hexagonal SrAgP in P6̄m2, No. 187 by SevenNet-0 (machine-learned potential) (remark: without LO-TO splitting) → highest zone-center phonon frequency 210 cm-1
monoclinic Lu₃ScN₂O₃ in Cm, No. 8 by PBEsol → longitudinal speed of sound in a polycrystal 5.054 km/s, transverse speed of sound in a polycrystal 2.728 km/s, elastic Debye temperature 377.6 K
orthorhombic BaIn₂ in Imma, No. 74 by r²SCAN → volume 32.6 Å³/atom
rhombohedral CaLa₂Ru in R3̄m, No. 166 by PBEsol → theoretical band gap 0.00 eV
Ga3B2As5 in Imm2 by HSE06 → theoretical band gap 1.24 eV
monoclinic Rb₂GaScO₄ in P2/m, No. 10, on the lattice of K2GaScO4 by DD-PBE0 → theoretical smallest direct gap 5.886 eV
InPt2Si2 in C2/m by PBEsol → density of states within about 0.2 eV of the Fermi level 0.244 states/eV per atom, shear modulus (Hill average) 56.07 GPa, Young's modulus (Hill average) 149.7 GPa, Poisson's ratio (Hill average) 0.335, longitudinal speed of sound in a polycrystal 4.531 km/s, transverse speed of sound in a polycrystal 2.256 km/s
YNiP2 in I-4m2 by TM → formation energy -1.08 eV/atom
TaMo5 in P2/m, +1% uniaxial strain along [100] by EAM (force field) → energy relative to the unstrained cell 1.472 meV/atom, uniaxial stress, positive in tension 2.959 GPa
monoclinic Ag₂HgSiSe₃Te in Cm, No. 8, +0.75% biaxial strain in the (001) plane by r²SCAN → volume 27.3 Å³/atom
orthorhombic HfWO₅ in Amm2, No. 38 by r²SCAN → lowest optical phonon at the zone centre (negative if imaginary) -249.0 cm⁻¹
monoclinic Be₃Zn₃TeSe₅ in Cm, No. 8 by r²SCAN (remark: doubtful) → mean electron effective mass 0.36 m_e
NiAs-type TiAs in P63/mmc, at 4 GPa by PBEsol → theoretical band gap 0.00 eV
cubic MgMo₂O₄ in Fd3̄m, No. 227, at 6 GPa by PET-OMAD-S (machine-learned potential) → lowest optical phonon at the zone centre (negative if imaginary) -384.1 cm⁻¹
TaNbPd2 in P4mm by HSE06 → theoretical band gap 0.00 eV
monoclinic MgCu₂Ga₂S₅ in Cm, No. 8 by r²SCAN → mean electron effective mass 0.21 m_e
Al2B4N3P3 in C222, -1.5% uniaxial strain along [100] by TASK → theoretical band gap 0.82 eV
triclinic In₂Se₅S in P1, No. 1, +1% uniaxial strain along [001] by r2SCAN+D3(BJ) → volume 28.2 Å³/atom
orthorhombic B₂Se₃ in Cmc2₁, No. 36 by r²SCAN → formation energy -0.11 eV/atom
NaLi2As in R3m by PET-OMat-S (machine-learned potential) → bulk modulus 22 GPa
tetragonal TiCoSi in P4/nmm, No. 129, at 10 GPa by HSE06 → theoretical band gap 0.00 eV
tetragonal Sr₂FeO₂F₂ in I4/mmm, No. 139, -1.2% uniaxial strain along [110] by PBEsol (remark: without LO-TO splitting) → highest zone-center phonon frequency 504 cm-1
triclinic Cd₂MgZn₃S₆ in P1, No. 1 by r2SCAN+D3(BJ) → theoretical smallest direct gap 2.428 eV
SrCu2Ga3 in P6/mmm, on the lattice of SrPd2Ga3 by r²SCAN → theoretical band gap 0.00 eV
rhombohedral La₃Au₃SbP₂H₃ in R3, No. 146 by SevenNet-0+D3(BJ) (machine-learned potential) → volume 18.2 Å³/atom
cubic MnIrCoGe in F4̄3m, No. 216, at 3 GPa by HSE06 → volume 13.1 Å³/atom
trigonal Mo₆B₂Ge in P312, No. 149 by HSE06 → formation energy 0.24 eV/atom
cubic KTlZn₂F₆ in Fm3̄m, No. 225 by r²SCAN → mean lattice thermal conductivity at 300 K 1.923 W/(m K), mean lattice thermal conductivity at 300 K with a single isotope of each element 1.929 W/(m K)
tetragonal BeSiSb₂ in I4̄2d, No. 122 by LDA → volume 23.5 Å³/atom
orthorhombic Ge₄SnTe₅ in Immm, No. 71 by PBEsol → lowest optical phonon at the zone centre (negative if imaginary) -72.83 cm⁻¹
cubic Zr₃TiO in Pm3̄m, No. 221 by HISS (remark: without LO-TO splitting) → highest zone-center phonon frequency 502 cm-1
cubic PtCu₂Al in F4̄3m, No. 216 by vdW-DF3-opt1 → formation energy -0.45 eV/atom